cubic ZrNbCo4 (space group F-43m) | mBEEF (remark: doubtful) | maximum local spin moment: 1.229 μB